[HSE] Ga vacancy with added 2 H near the interface of Al2O3 on As-terminated In0.5Ga0.5As(001), in the In0.5Ga0.5As, 5.4 Å away from interface 1 with Al2O3, top (001) face, arsenic termination (remark: one site in one model; this method missed its lab check): one third of the trace of the 75As hyperfine tensor A, atom with the most spin, charge state 0 = 314.3 MHz